Calculated properties

We ran r2SCAN+rVV10 on Rb2Hg2PdCl8 in C2/m and found that its relative change in cell parameter a (%) for a relative volume change of 1% is 0.22, its Δb/b (%) per 1% ΔV/V is 0.39 and its % change in c per 1% change in cell volume is 0.41. We ran r²SCAN on Pb2(SeO4)F2 in C2/c and found that its relative change in cell parameter a (%) for a relative volume change of 1% is 0.35, its Δb/b (%) per 1% ΔV/V is 0.34 and its % change in c per 1% change in cell volume is 0.26. We ran r2SCAN+rVV10 on laitakarite (Bi4Se3) in R-3m and found that its relative change in cell parameter a (%) for a relative volume change of 1% is 0.14 and its % change in c per 1% change in cell volume is 0.72. We ran r2SCAN+rVV10 on CsScCl3 in #194 (remark: In frozen waves, with the same functional and other k-points, the mode nearest to the one at 273 cm⁻¹ lies at 291, so that frequency is doubtful) and found that its relative change in cell parameter a (%) for a relative volume change of 1% is 0.41 and its % change in c per 1% change in cell volume is 0.18. We ran r²SCAN on mcbirneyite (copper(II) orthovanadate) and found that its relative change in cell parameter a (%) for a relative volume change of 1% is 0.11, its Δb/b (%) per 1% ΔV/V is 0.66 and its % change in c per 1% change in cell volume is 0.09. We ran r²SCAN on Ga2AlN3 in Imm2 and found that its relative change in cell parameter a (%) for a relative volume change of 1% is 0.33, its Δb/b (%) per 1% ΔV/V is 0.33 and its % change in c per 1% change in cell volume is 0.34. When Bi2Ge3Se6 in #160 is calculated with r2SCAN+rVV10, the relative change in cell parameter a (%) for a relative volume change of 1% is 0.18 and the % change in c per 1% change in cell volume is 0.64. We ran r2SCAN+rVV10 on C8H11FeO5 in #11 and found that its relative change in cell parameter a (%) for a relative volume change of 1% is 0.61, its Δb/b (%) per 1% ΔV/V is 0.22 and its % change in c per 1% change in cell volume is 0.25.